Calculations on the (101) surface of ScTe4 in P4/mcc (9.7 Å film) with WC (remark: doubtful: it includes the strain energy of another functional's geometry) yield a surface energy of 0.35 J/m². With HSE06, we obtain for the Pt3Pd7 (100) surface in C2/m (6.9 Å film) (remark: doubtful: it includes the strain energy of another functional's geometry) a surface energy of 1.73 J/m². With GGA-PBEsol, we obtain for the (10-10) surface of ScCoGe in P-62m (11.0 Å film) a surface energy of 2.18 J/m². Calculations on the Zr3TiN4 (100) surface in I4/mmm (6.7 Å film) with GGA-PBEsol yield a surface energy of 1.53 J/m². With r²SCAN, we obtain for the Cd4HgS4Se (010) surface in Cm (4.2 Å film) a surface energy of 0.33 J/m². Calculations on the (001) surface of Hf2TiNi2 in Immm (4.2 Å film) with LDA (remark: doubtful: it includes the strain energy of another functional's geometry) yield a surface energy of 2.46 J/m². Calculations on the calcium nitride (11-20) surface in P-3m1 (9.6 Å film) with HSEsol (remark: doubtful: it includes the strain energy of another functional's geometry) yield a surface energy of 1.09 J/m². With HSE06, we obtain for the La5RuSe4 (110) surface in I4/m (13.4 Å film) (remark: doubtful: it includes the strain energy of another functional's geometry) a surface energy of 0.55 J/m². With PET-OMat-S (machine-learned potential), we obtain for the V2Ir3Zn (101) surface in P4/mmm (10.7 Å film) a surface energy of 2.33 J/m². Calculations on the BaIrRh2In4 (10-10) surface in R-3m (6.5 Å film) with GGA-PBEsol yield a surface energy of 1.28 J/m². Calculations on the LuPtSn (10-10) surface in P-62m (19.1 Å film) with HSE06 (remark: doubtful: it includes the strain energy of another functional's geometry) yield a surface energy of 1.45 J/m². Calculations on the Ni3Sb2As2 (010) surface in P21/c (6.4 Å film) with r²SCAN yield a surface energy of 0.92 J/m². Calculations on the YCu2As2 (11-20) surface in P-3m1 (4.0 Å film) with LDA (remark: doubtful: it includes the strain energy of another functional's geometry) yield a surface energy of 1.10 J/m². Calculations on the (110) surface of La8PtAu2 in C2/m (5.0 Å film) with HSE12s (remark: doubtful: it includes the strain energy of another functional's geometry) yield a surface energy of 0.68 J/m². With HSE06, we obtain for the (100) surface of Hf3Al2 in P42/mnm (11.2 Å film) (remark: doubtful: it includes the strain energy of another functional's geometry) a surface energy of 2.13 J/m². Calculations on the MgTiAuAg (110) surface in F-43m (9.1 Å film) with EAM (force field) yield a surface energy of 0.88 J/m². Calculations on the (001) surface of Mg2Pd2Ga3 in C2/m (18.6 Å film) with r²SCAN yield a surface energy of 1.31 J/m². Calculations on the ScHf2N3 (10-10) surface in P-3m1 (11.0 Å film) with mBEEF (remark: doubtful: it includes the strain energy of another functional's geometry) yield a surface energy of 2.82 J/m². Calculations on the (010) surface of Pd3Ag2Sn in Cmmm (12.3 Å film) with GGA-PBEsol yield a surface energy of 1.39 J/m². With HSEsol, we obtain for the (001) surface of NbVSi in Pnma (3.9 Å film) (remark: doubtful: it includes the strain energy of another functional's geometry) a surface energy of 3.22 J/m². Calculations on the AuAl (110) surface in I4/mcm (12.3 Å film) with GGA-PBEsol yield a surface energy of 0.78 J/m². With HSE06, we obtain for the (010) surface of TaAu5 in Amm2 (7.0 Å film) (remark: doubtful: it includes the strain energy of another functional's geometry) a surface energy of 1.18 J/m². With GGA-PBEsol, we obtain for the manganese(II) nitride (0001) surface in R-3c (9.1 Å film) a surface energy of 1.57 J/m². With r²SCAN, we obtain for the Zr2RhAu6 (001) surface in C2/m (12.5 Å film) a surface energy of 1.56 J/m².